First-principles data

- an isolated pair of neutral Lu and Tl atoms, lowest electronic state found, relative to the separate atoms: scalar-relativistic PBE0 (remark: not checked against measurements) interaction energy at a separation of 1 Å 318.8 eV, interaction energy at a separation of 1.1 Å 203.1 eV
- isolated neutral He–Ti diatomic system, lowest-energy state found, with respect to the isolated atoms: scalar-relativistic MP2 (remark: not checked against measurements) interaction energy at a separation of 0.6 Å 76.57 eV, interaction energy at a separation of 0.7 Å 48.57 eV, interaction energy at a separation of 0.8 Å 31.96 eV, interaction energy at a separation of 0.9 Å 21.18 eV, interaction energy at a separation of 1 Å 13.96 eV, interaction energy at a separation of 1.1 Å 9.142 eV